Simulation summary

## SnAg2Te3 [Cc, monoclinic]
r2SCAN results
lattice constant a: 7.845 Å
length of lattice vector b: 13.76 Å
c-axis length: 7.876 Å

## AuV6 [R-3, rhombohedral]
r2SCAN results
lattice constant a: 11.22 Å
c-axis length: 2.657 Å
crystal density: 8.645 g/cc
mean distance to the closest neighbouring atom: 2.505 Å
minimum nearest-neighbour distance: 2.479 Å

## Zn2AuBaGe [I4mm, tetragonal]
r2SCAN results
lattice constant a: 4.447 Å
c-axis length: 11.14 Å

## NbTiSrBaO6 [F-43m, cubic], Sr-site K (K_Sr), 1-in-4 replacement
PBEsol results
lattice constant a: 7.978 Å
average bond length at the dopant site (12 nearest neighbors): 2.875 Å
volume change per atom: -0.224 %